ZrRuN2 (R-3m), [0001]–[1-100] shear strain: +2.4% by GGA-PBEsol (remark: without LO-TO splitting) -> highest optical phonon frequency at Γ 627 1/cm